Computed values

Calculations on TiMo2Mn (space group F-43m) with MS2 yield a V/N of 14.3 Å3/atom.
With r2SCAN+D3(BJ)-ATM, we obtain for rhombohedral SrCa<sub>3</sub>N<sub>2</sub>F<sub>2</sub> (space group #166) (remark: doubtful: it includes the strain energy of another functional's geometry) an alloy formation enthalpy from the Fd-3m parent compounds Sr<sub>2</sub>NF and Ca<sub>2</sub>NF of 24.56 meV/atom.
With OFR2, we obtain for ScNi4Sb (space group F-43m) (remark: doubtful: it includes the strain energy of another functional's geometry) a formation energy of -0.36 eV/atom.
With SOGGA, we obtain for trigonal SrLuPt<sub>2</sub>Ga<sub>2</sub> (space group #164) a formation energy of -0.91 eV/atom.
Calculations on CaMgGe2Al (space group I-4m2) with PBEsol (remark: without LO-TO splitting) yield a top zone-centre optical mode of 302 cm⁻¹.
Calculations on tetragonal NbRhAl<sub>2</sub> (space group #123) with PBEsol (remark: doubtful) yield a mean carrier speed at the Fermi energy of 4.851 10⁵ m/s.
With r2SCAN+D3(BJ), we obtain for rhombohedral Li<sub>2</sub>ReCl<sub>6</sub> (space group #148) (remark: doubtful) a directionally averaged hole effective mass (harmonic mean) of 2.224 m₀.
With HSE06, we obtain for monoclinic Ca<sub>2</sub>SnGeS<sub>4</sub> (space group #10) (on the lattice of Ca2SnGeSe4) an average nearest-neighbor distance of 2.943 Å and a mean bond length between the S site and its 6 nearest neighbours of 2.961 Å.